Computed values

| Crystal | Symmetry | Method | Remark | Formation energy per atom [eV atom⁻¹] |
|---|---|---|---|---|
| SrVAsO$_6$ | P312 | HSE06 hybrid DFT | - | -2.18 |
| Ti$_2$Cr$_3$Mo | R$\bar{3}$m | DFT (PBEsol) | - | -0.06 |
| Ta3NbAsP3 | Cm | DFT-LDA | doubtful: it includes the strain energy of another functional's geometry | -0.94 |
| Mg4HgSeTe4 | I-4 | MS0 | doubtful: it includes the strain energy of another functional's geometry | -0.90 |
| Hf4RhCu | P4/mmm | DFT-LDA | - | -0.39 |
| Ba2GaTaO6 | P4/mmm | r2SCAN meta-GGA | - | -3.01 |
| YLiAu$_4$ | R3m | DFT (PBEsol) | - | -0.61 |
| Mg$_2$MnI$_6$ | C2/m | r²SCAN+rVV10 | - | -1.36 |
| GdSeF | P4/nmm | r2SCAN meta-GGA | - | -3.16 |
| Hf$_4$NiGa | I422 | HSE06 hybrid DFT | doubtful: it includes the strain energy of another functional's geometry | -0.31 |
| Cs$_2$AgAs | Cmcm | SevenNet-0 (machine-learned potential) | - | -0.40 |
| KYO$_2$ | P6$_3$/mmc | TM | - | -2.87 |
| MgWRh$_2$ | P4/mmm | r2SCAN meta-GGA | - | -0.33 |
| V$_2$NbSb | Ama2 | HSE06 hybrid DFT | doubtful: it includes the strain energy of another functional's geometry | -0.34 |
| Hf4ZrS9Te | P3m1 | optB88-vdW | - | -1.76 |
| Pb$_2$CdSe$_2$Te | P3m1 | MACE-MPA-0 (machine-learned potential) | - | -0.49 |
| MgGa$_4$O$_7$ | C2/c | PBEsol+D3(BJ) | doubtful: it includes the strain energy of another functional's geometry | -2.12 |
| Be$_2$Ta | P6/mmm | DFT-LDA | - | -0.18 |
| MgLaAg2Zn2 | P-3m1 | r2SCAN meta-GGA | - | -0.26 |
| ordered CuGa$_{0.25}$Al$_{0.75}$ | P4/mmm | AM05 | doubtful: it includes the strain energy of another functional's geometry | -0.13 |
| Hf$_3$Au$_2$ | I4/mmm | HSE06 hybrid DFT | - | -0.38 |
| Ga$_3$PAsSb | C222$_1$ | DFT (PBEsol) | - | -0.26 |
| Hg$_5$ZnSe$_2$Te$_4$ | P3m1 | DFT-LDA | - | -0.19 |
| Cd$_4$HgS$_2$Se$_3$ | R3m | vdW-DF2 | - | -0.54 |